DFT results

Task: estimate the DFT-HSE06 result for N on O's site next to interstitial H in monoclinic ZrO2 (P21/c) (charge -1, spin 1/2, on the O site with 3 Zr at a mean 2.09 Å, about C1 symmetry, nucleus: Zr with 7 O at 2.03 to 2.28 Å, 3.35 Å from the atom with the most spin) (remark: hardly checked against measurements for such a metal; this charge is never the stable one; the orbital term is left out, and may be large; the isotropic part lacks core polarization).
Answer: b(⁹¹Zr) (axial hf coupling, A∥ = a + 2b) -1.74 MHz

Task: estimate the PBEsol on HSE06 geometries result for a missing O atom complexed with a missing Hf atom in ordered Hf0.5Zr0.5O2 (Pc, no. 7) (polar orthorhombic phase, Hf and Zr in alternate (001) planes, charge -1, spin 1/2, on the O site with 2 Hf and 1 Zr at a mean 2.11 Å, about C1 symmetry, nucleus: Zr with 7 O at 2.04 to 2.29 Å, 2.1 Å from the atom with the most spin) (remark: this charge is never the stable one; the isotropic part lacks core polarization).
Answer: b(⁹¹Zr) (axial hf coupling, A∥ = a + 2b) -0.25 MHz